Calculated properties

With HSE, we obtain for Cu incorporated on the Zr sublattice (Cu(Zr)) in monoclinic ZrO2 [P21/c] (charge -2, spin 1/2, about C1 symmetry, nucleus: Cu with 4 O at 1.91 to 2.10 Å, part of the defect and with the most spin) a N↑ − N↓ in the atom's Voronoi cell of 0.745 electrons, an integrated s spin density inside the atomic PAW sphere of 0.005 electrons, a N_p↑ − N_p↓ in the atom's PAW sphere of -0.001 electrons and a d-orbital spin population in the atom's PAW sphere of 0.753 electrons.
With HSE, we obtain for Ga incorporated on the Sn sublattice (Ga(Sn)) in cassiterite (SnO2) (charge 0, spin 1/2, about C2v symmetry, nucleus: Sn with 6 O at 2.05 to 2.09 Å, 4.75 Å from the atom with the most spin) a N↑ − N↓ in the atom's Voronoi cell of -0.001 electrons.
Calculations on an Au–N defect pair (Au(Si)–N(Si)) in Si-I (charge 0, spin 1, about C3v symmetry, nucleus: Si with 4 Si at 2.36 Å, 5.9 Å from the atom with the most spin, mean of 3 alike) with PBEsol on HSE06 geometries (remark: the ground state is unsure) yield a N↑ − N↓ in the atom's Voronoi cell of 0.021 electrons.
With r2SCAN on HSE06 geometries, we obtain for a C–O defect pair (C(Si)–O(N)) in β-Si3N4 (charge -2, spin 1/2, on the N site with 3 Si at a mean 1.74 Å, about C1 symmetry, nucleus: Si with 4 N at 1.71 to 1.74 Å, 2.51 Å from the atom with the most spin) a N↑ − N↓ in the atom's Voronoi cell of 0.023 electrons.
Calculations on interstitial C (C(i)) in 4H-SiC (4H polytype, charge 0, spin 1, about Cs symmetry, nucleus: Si with 4 C at 1.85 to 1.89 Å, 5.33 Å from the atom with the most spin, mean of 4 alike) with r2SCAN on HSE06 geometries yield a N↑ − N↓ in the atom's Voronoi cell of 0.015 electrons.
Calculations on Cu incorporated on the Si sublattice (Cu(Si)) in alpha-quartz SiO2 (charge +1, spin 2, about C2 symmetry, nucleus: Cu with 4 O at 1.74 to 1.99 Å, part of the defect and with the most spin) with DD-PBE0 on HSE06 geometries (remark: a lower, rearranged state exists) yield a N↑ − N↓ in the atom's Voronoi cell of 0.982 electrons.
Calculations on a C interstitial (C(i)) in ZB GaAs (charge +1, spin 1/2, about C2v symmetry, nucleus: Ga with 1 C at 1.90 Å and 2 As at 2.36 Å, 1.9 Å from the atom with the most spin) with DD-PBE0 on HSE06 geometries yield a N↑ − N↓ in the atom's Voronoi cell of -0.001 electrons.
Calculations on a Fe interstitial (Fe(i)) in wurtzite GaN [P63mc] (charge +1, spin 3/2, about C3v symmetry, nucleus: Ga with 4 N at 1.92 to 2.01 Å and 1 Fe at 2.53 Å, 2.53 Å from the atom with the most spin, mean of 3 alike) with r2SCAN on HSE06 geometries yield a N↑ − N↓ in the atom's Voronoi cell of -0.001 electrons.
With DD-PBE0 on HSE06 geometries, we obtain for an oxygen divacancy (v(O)–v(O)) in HfO2 [Pca21] (charge -1, spin 1/2, on the O site with 4 Hf at a mean 2.18 Å and the O site with 4 Hf at a mean 2.18 Å, about C1 symmetry, nucleus: Hf with 5 O at 2.10 to 2.23 Å, with the most spin) (remark: this charge is never the stable one; the electron may be partly the host's own) a N↑ − N↓ in the atom's Voronoi cell of 0.269 electrons.
Calculations on a H–O defect pair (H(i)–O(i)) in α-Al2O3 [R-3c] (charge 0, spin 1/2, about C1 symmetry, nucleus: Al with 6 O at 1.84 to 2.06 Å, 1.89 Å from the atom with the most spin) with HSE (remark: this charge is never the stable one) yield a N↑ − N↓ in the atom's Voronoi cell of -0.005 electrons, an integrated s spin density inside the atomic PAW sphere of -0.002 electrons, a N_p↑ − N_p↓ in the atom's PAW sphere of -0.003 electrons and a d-orbital spin population in the atom's PAW sphere of -0.001 electrons.
With PBEsol on HSE06 geometries, we obtain for an Al–vacancy defect pair (Al(Hf)–v(O)) in HfZrO4 [Pc] (polar orthorhombic phase, Hf and Zr in alternate (001) planes, charge +2, spin 1/2, on the O site with 2 Hf and 2 Zr at a mean 2.19 Å, about C1 symmetry, nucleus: Hf with 7 O at 2.05 to 2.29 Å, 3.75 Å from the atom with the most spin) a N↑ − N↓ in the atom's Voronoi cell of 0.000 electrons.
With DD-PBE0 on HSE06 geometries, we obtain for interstitial Si (Si(i)) in zinc blende SiGe [F-43m] (an ordered alloy, charge -1, spin 1/2, about C1 symmetry, nucleus: Si with 4 Si at 2.35 to 2.46 Å and 1 Ge at 2.53 Å, part of the defect, 2.53 Å from the atom with the most spin) (remark: the state is in doubt; probably depends on the cell's size) a N↑ − N↓ in the atom's Voronoi cell of 0.032 electrons.
Calculations on Fe on Ti's site in anatase TiO2 [I41/amd] (charge -1, spin 5/2, about D2d symmetry, nucleus: Ti with 6 O at 1.90 to 2.00 Å, 3.03 Å from the atom with the most spin, mean of 4 alike) with HSE yield a N↑ − N↓ in the atom's Voronoi cell of 0.004 electrons, a N_p↑ − N_p↓ in the atom's PAW sphere of 0.001 electrons and a d-orbital spin population in the atom's PAW sphere of 0.003 electrons.